Simulation summary

* pristine Pt(111), reaction [C5H6O2]H* + Hf(NMe2)4 → [C5H6O2]Hf(NMe2)3* + HNMe2 (Hf(NMe2)4 = tetrakis(dimethylamido)hafnium) at a full inhibitor layer of acetylacetone (enol) (bound by Hacac → C5H7O2* + ½ H2; 2.4 per nm²), slab cell with a surface area of 1.67 nm²: r2SCAN+rVV10 (remark: not checked against measurements) transition-state energy relative to the separated reactants -0.79 eV, energy barrier with respect to the adsorbed state 0.08 eV, E(adsorbed products) − E(separated reactants) -2.37 eV, overall reaction energy, separated reactants to separated products -1.60 eV
* amorphous InGaZnO4 with 6.9 OH per nm², reaction HfCl4 → HfCl3* + Cl* at a full inhibitor layer of (dimethylamino)trimethylsilane (bound by SiMe3(NMe2) + H* → SiC3H9* + C2H7N; 3.4 per nm²), less one molecule per cell,, 1.16 nm² cell: r2SCAN+rVV10 (remark: not checked against measurements; from a constrained structure, not a true saddle; one patch of a glass that a learned potential made; the slab has a lower form; the top may be a constrained point on the way into the layer) transition-state energy relative to the separated reactants -0.46 eV, inhibitor-induced shift in transition-state energy (inhibited minus uninhibited surface, each at its best site) 1.38 eV